formula & space group & case & method & result & expt. \\
\hline
ordered Mg$_{0.5}$Cd$_{0.5}$O & #123 & - & DFT (PBEsol) & volume 11.6 Å³/atom & - \\
Li2MgAg & P4/mmm & 1 + 1 superlattice & r2SCAN meta-GGA & bulk modulus 35 GPa & - \\
BiLiS$_{2}$ & #123 & - & DFT (PBE) & calculated band gap 0.00 eV & - \\
AgAuIn$_{2}$ & #51 & - & DFT (PBEsol) & formation energy -0.11 eV/atom & - \\
ordered ZnS$_{0.5}$Te$_{0.5}$ & #115 & - & HSE06@PBE & calculated band gap 1.72 eV & ZnS0.5Te0.5 (alloy): band gap 2.36 eV \\
ordered CoNiSi$_{0.5}$Ge$_{1.5}$ & #6 & 1 + 1 superlattice & DFT (PBEsol) & volume 12.6 Å³/atom & - \\
Ga2AlInN2As2 & P3m1 & 1 + 1 superlattice & DFT (PBE) & density of states within about 0.4 eV of the Fermi level 0.207 states/eV per atom & - \\
Si & - & two-dimensional structure, two layers, parallel, Si over Si & SCC-DFTB (tight binding) & calculated band gap 0.00 eV & - \\